DFT results

| formula | symmetry | system | method | electron affinity [eV] |
|---|---|---|---|---|
| GaLiNa2As2 | Cmce | (110) facet, 13.9 Å thick layer | PBEsol | 3.48 |
| Ga2AlPAs2 | P3m1 | (11-20) surface, 6.0 Å film | HSE06@PBE | 4.65 |
| ordered Cd0.2Hg0.8S | Imm2 | (100) facet, 8.3 Å thick layer | r²SCAN | 4.70 |
| wurtzite beryllium telluride | P63mc | (11-20) facet, 16.0 Å thick layer | PBEsol | 3.13 |